DFT results

Q: What does r2SCAN+rVV10 shifted to the HSE06 gap give for C12H12ClFN2O3 (P-1)?
A: The theoretical onset above band gap is 0.11 eV, the onset of direct absorption at 10 per μm is 2.98 eV, the direct absorption at 589 nm is 0.00 per μm and the efficiency of an ideal solar cell 0.5 μm thick by direct absorption is 4.7 %.

Q: What does r2SCAN give for tetragonal La2Pd4Al3Si (No. 115)?
A: The states at the Fermi level per eV per atom of its element (La 5d) is 0.96, the states at the Fermi level per eV per atom of its element (La 4f) is 0.090, the states at the Fermi level per eV per atom of its element (Pd 4d) is 0.22, the states at the Fermi level per eV per atom of its element (Al 3p) is 0.76 and the states at the Fermi level per eV per atom of its element (Si 3p) is 0.36.

Q: What does r2SCAN give for monoclinic Ba6RhPtAg2 (No. 14)?
A: The resistivity times mean free path along worst axis is 54.5 ×10⁻¹⁶ Ω m².

Q: What does r2SCAN+rVV10 shifted to the HSE06 gap give for rhombohedral potassium lead tribromide (No. 161)?
A: The onset of direct absorption at 1 per μm is 3.28 eV, the theoretical onset above band gap is 0.01 eV, the onset of direct absorption at 10 per μm is 3.72 eV, the direct absorption at 589 nm is 0.00 per μm and the efficiency of an ideal solar cell 0.5 μm thick by direct absorption is 2.3 %.